Ti2Pd3Ag (P4/mmm), (101) surface plane, 11.0-Å-thick slab by DFT (PBEsol) -> E_surf 1.98 J/m^2
ErOs2Si2 (I4/mmm) by DFT (PBEsol) -> net magnetization 0.53 Bohr magnetons per atom
InAlSb2 (P3m1) by MACE-MPA-0 (machine-learned potential) -> bulk modulus B 44 GPa
Hf2PdAu3 (P4mm), (110) surface, 9.9 Å film by hybrid DFT (HSE06) -> computed electronic band gap 0.00 eV
Ag4Zn2Al (Cmmm), In_Al, 1 in every 4 substituted by SOGGA11 (remark: doubtful: it includes the strain energy of another functional's geometry) -> substitution energy 0.26 eV
V3Ru3Ga2 (R3m), (11-20) surface plane, 6.3-Å-thick slab by DFT (r2SCAN) -> E_surf 2.41 J/m^2
CdS (Cm) by DFT (r2SCAN) -> a-axis length 7.203 Å, lattice constant b 4.159 Å, lattice constant c 20.48 Å
theta-Al2O3, Ag_Al (6-fold site), 1 in every 12 substituted by LAK -> net spin magnetic moment per cell 2 μ_B, max. atomic spin moment ms 0.794 μ_B
Ca2La3Sn3 (P63/mcm), neutral H_i, supercell of 32 atoms by HISS -> DOS within ~0.4 eV of EF 0.305 states/eV per atom
Sr2Pd4AuGa3 (P-4m2) by DFT (PBEsol) -> E_form -0.66 eV/atom
LuYO4 (Cm), (010) surface, 5.4 Å film by HSEsol+SOC -> IP 4.74 eV
SnGeSi3 (R-3m), Mg_Sn, 1 in every 6 substituted by DFT (r2SCAN) -> substitution energy 1.28 eV